First-principles data

1. HfZrTiSi4SbSe [Amm2]: r2SCAN net moment 0.00 μB per atom
2. Ga₁₆RhSn₆SbO₄₀ [P1]: r2SCANh calculated band gap 2.33 eV
3. cadmium platinum oxide (CdPtO₃) [R-3]: r2SCAN energy of formation -0.89 eV per atom
4. copper molybdenum oxide (CuMo₄O₁₂) [P-1]: r2SCAN+U bulk modulus 92 GPa
5. hafnium nitride (Hf₆N₅) [C2/m]: r2SCAN energy of formation -1.74 eV per atom
6. zirconium niobium germanide (Zr₂NbGe₂) [Immm], (211) facet: r2SCAN work function 4.23 eV
7. barium silver sulfide (Ba₆AgS₅) [P-3m1], (01-13) facet: PBEsol surface energy 0.41 J/m²
8. samarium iridium boride (Sm₂IrB₃) [P6/mmm], (10-11) facet: r2SCAN work function 2.77 eV
9. hafnium zirconium lead carbide (Hf₂Zr₄Pb₃C₄) [P-6m2]: r2SCAN volume 17.7 Å³ per atom
10. NaLaSb₂O₇ [Imma]: HSE06 calculated band gap 0.62 eV
11. HfZr₄Ti₂TcSe₁₆ [C2/m]: r2SCAN+rVV10 (remark: the magnetic order is undecided) largest atomic moment 2.04 μB, magnetisation 0.06 T, lead of parallel spins over the best other order -7 meV per magnetic atom
12. tantalum platinum carbide (Ta₈Pt₂C₇) [P-3m1]: r2SCAN bulk modulus 298 GPa
13. La₃As₂Se [Immm]: r2SCAN bulk modulus 71 GPa
14. CuGe₂P₃ [Cc], (11-1) facet: r2SCAN surface energy 0.91 J/m²
15. K₃V₂AsO₈ [P1]: r2SCAN density 3.07 g/cm³, energy above competing phases 40 meV/atom, cohesive energy 4.93 eV/atom
16. magnesium cobalt hafnium oxide (MgCoHfO₄) [P4₁22]: r2SCAN+U density 6.61 g/cm³, energy above competing phases 40 meV/atom
17. intermetallic ZrBi₃ [I4/mcm]: r2SCAN+D4 shear modulus 9 GPa, Young's modulus 25 GPa
18. Co₈(IO₃)(SO₄)₇F [Pm]: r2SCAN+U largest atomic moment 2.61 μB, magnetisation 0.00 T, lead of parallel spins over the best other order -5.5 meV per magnetic atom
19. BaZnSiO₄ [P6₃], (10-10) facet: r2SCAN ionization potential 6.06 eV
20. barium copper zinc silicide (Ba₄CuZn₃Si₁₉) [R3c], (11-23) facet: r2SCAN surface energy 0.92 J/m²
21. Ti₈CN₂ [C2/m], (001) facet: r2SCAN surface energy 1.92 J/m²
22. intermetallic Sc₃Zr₃Ni₂ [Cm]: r2SCAN (remark: the magnetic order is undecided) largest atomic moment 0.14 μB, magnetisation 0.09 T, size of the spin polarisation at Fermi level 6 %, lead of parallel spins over the best other order 4 meV per magnetic atom
23. Cu₂SiSe₃ [Cc]: r2SCANh calculated least direct gap 1.38 eV, calculated band gap with spin-orbit coupling 1.36 eV, density 5.25 g/cm³, energy above competing phases -1 meV/atom [observed: density = 5.237 g/cm³ (β, monoclinic, X-ray density)]
24. Si₂BP [I-42d], (100) facet: r2SCAN surface energy 1.74 J/m²